Simulation summary

HSE12s gives NiCoB2 (Amm2) (under 4 GPa) a density of states N(E) averaged over approximately EF ± 0.2 eV of 0.299 states/eV per atom and a Fermi-surface average of vF of 5.583 10⁵ m/s.
HSE12s predicts that copper(II) selenide (Pmmn) has a density of states N(E) averaged over approximately EF ± 0.2 eV of 0.355 states/eV per atom.
optB88-vdW predicts that rhodium metal (P6_3/mmc) (biaxially strained by +1% in the (0001) plane) has a density of states N(E) averaged over approximately EF ± 0.2 eV of 1.492 states/eV per atom and a Fermi-surface average of vF of 4.110 10⁵ m/s.
DFT (PBEsol) predicts that TiZrHf2N4 (P3m1) has a density of states N(E) averaged over approximately EF ± 0.2 eV of 0.281 states/eV per atom, a Voigt–Reuss–Hill shear modulus of 159.8 GPa, a modulus of elasticity (Hill average) of 401.2 GPa, a C11 of 529.6 GPa, a C12 of 151.4 GPa and a C13 of 130.3 GPa.
hybrid DFT (HSE06) gives InTi6Ge (P-6m2) a density of states N(E) averaged over approximately EF ± 0.2 eV of 0.461 states/eV per atom.
hybrid DFT (HSE06) predicts that NiYAs (P6_3/mmc) has a density of states N(E) averaged over approximately EF ± 0.2 eV of 0.277 states/eV per atom.
PBEsol+SOC gives IrCoYGe2 (I-4m2) a density of states N(E) averaged over approximately EF ± 0.2 eV of 0.465 states/eV per atom.
DFT (PBEsol) gives VMo2CrO6 (R3) (at 8 GPa) a density of states N(E) averaged over approximately EF ± 0.2 eV of 0.431 states/eV per atom.